Computed values

When ordered In0.75Ga0.25TaO4 [C2, no. 5] is calculated with DFT-HSE06, the ΔEf is -2.49 eV atom⁻¹.